Calculated properties

bare, distorted (100) surface of cubic TaN, surface Ta atom (bonded to 5 N, and to Si of the adsorbate; 0.5 Å below the adsorbate-free surface's top heavy atom) beside reacted SiI4 (split into I2Si (on Ta) and 2 × I (on Ta)), coverage 0.65 per nm²
functional: r²SCAN+rVV10
remark: the thin slab distorts; the surface is metastable, as it has a lower form; other products may be lower
minimum Ta–N bond length: 2.17 Å
largest bonded Ta–N distance: 2.34 Å
Ta(surface)-Si(adsorbate) bond distance: 2.72 Å